With LMBJ, we obtain for BaSbAsO6 (space group P312) (remark: doubtful) a directionally averaged hole effective mass (harmonic mean) of 3.606 m₀. With SCAN, we obtain for MgPb2ZnTe4 (space group Pmm2, No. 25) a directionally averaged hole effective mass (harmonic mean) of 0.403 m₀. Calculations on GeSi5 (space group C222, No. 21) (under biaxial strain of +3% in the (001) plane) with GFN1-xTB (tight binding) (remark: doubtful: the gap is so narrow that the bands may be inverted) yield a directionally averaged hole effective mass (harmonic mean) of 0.449 m₀. Calculations on C2N4O4S3 (space group C2/c, No. 15) (under biaxial strain of -3% in the (001) plane) with LDA yield a directionally averaged hole effective mass (harmonic mean) of 6.080 m₀. Calculations on CdZrO3 (space group R-3, No. 148) with r²SCAN (remark: doubtful) yield a directionally averaged hole effective mass (harmonic mean) of 1.752 m₀. With mBEEF, we obtain for C8H18N2Se4 (space group C2/m, No. 12) a directionally averaged hole effective mass (harmonic mean) of 2.559 m₀. With TM, we obtain for Ca2HgO3 (space group Immm, No. 71) (remark: doubtful) a directionally averaged hole effective mass (harmonic mean) of 1.079 m₀. Calculations on C5P4 (space group R3c) with BEEF-vdW yield a directionally averaged hole effective mass (harmonic mean) of 2.030 m₀. With WC, we obtain for LiGaSTe (space group Cc, No. 9) (remark: doubtful) a directionally averaged hole effective mass (harmonic mean) of 0.696 m₀. With GGA-PBEsol, we obtain for vacancy-ordered double perovskite Cs2PtCl6 a directionally averaged hole effective mass (harmonic mean) of 3.282 m₀. Calculations on ZrTeSe4 (space group C2/m, No. 12) (under biaxial strain of +1.5% in the (100) plane) with r2SCAN+D3(BJ) yield a directionally averaged hole effective mass (harmonic mean) of 0.170 m₀, a strain energy E_s of 4.311 meV/atom and an average in-plane stress (tensile positive) of 1.718 GPa. With GGA-PBEsol, we obtain for InAl5PAs5 (space group P3m1, No. 156) a directionally averaged hole effective mass (harmonic mean) of 0.266 m₀. Calculations on KNaPH (space group P3m1, No. 156) (-1.5% axial strain in the [11-20] direction) with BEEF-vdW yield a directionally averaged hole effective mass (harmonic mean) of 1.136 m₀, a strain energy E_s of 0.642 meV/atom and a σ (uniaxial, tension positive) of -0.527 GPa. With rVV10, we obtain for Sc2BiSbS6 (space group Cm) (on the lattice of Sc2BiSbSe6) a directionally averaged hole effective mass (harmonic mean) of 0.827 m₀. Calculations on C4H6I2N2Zn (space group Cmcm, No. 63) (at p = 2 GPa) with HSE06+D3(BJ) (remark: doubtful) yield a directionally averaged hole effective mass (harmonic mean) of 0.804 m₀. With MS2, we obtain for CdPb3SSe3 (space group Immm, No. 71) (ordered Imm2 structure with 42% unlike-atom pairs) (remark: doubtful: the gap is so narrow that the bands may be inverted) a directionally averaged hole effective mass (harmonic mean) of 0.103 m₀.